First-principles data

HfMg4Ca (No. 187), Y-on-Ca substitution, 16.7% Y doping / DFT (PBE) / lattice constant a: 5.958 Å / lattice constant c: 9.581 Å / mean distance from the doped site to its 16 nearest neighbours: 3.497 Å / change in volume per atom: -0.475 %
C1b SnPtMn, Zn-on-Mn substitution, 1/8 substitution / DFT (PBEsol) / density of states within about 0.4 eV of the Fermi level: 0.547 states/eV per atom / spin polarisation near the Fermi level: -15.16 % / net spin moment of the cell: 25.56 μB / largest spin moment on one atom: 3.652 μB
Sn2Zn2CdMgO8 (No. 6) / DFT (PBE) / mean distance from Cd to its 6 nearest neighbours: 2.359 Å / mean distance from Mg to its 6 nearest neighbours: 2.185 Å
Al6Cu5Rh (No. 47), neutral Rh on the Cu site (next to 8 Al, 5 Cu and 1 Rh), 24 atoms/cell / DFT (r2SCAN) / density of states within about 0.4 eV of the Fermi level: 0.232 states/eV per atom